Computed values

formula; space group; case; functional; phonon thermal conductivity along the a axis [W/mK]; κL,b [W/mK]; c-axis lattice thermal conductivity [W/mK]
iron chromium vanadium oxide FeCrV4O12; C2, no. 5; at T = 300 K; r²SCAN+U; 3.2; 3.6; 5.0
calcium lanthanum rhodium oxide Ca3LaRhO6; R-3c, no. 167; at T = 300 K; r2SCAN; 1.7; 1.7; 2.8
barium magnesium phosphide BaMg2P2; P-3m1, no. 164; at T = 600 K; r²SCAN+rVV10; 3.6; 3.6; 2.6
kagome-staircase Ni3V2O8; -; at T = 600 K; r²SCAN+U; 6.1; 5.0; 6.4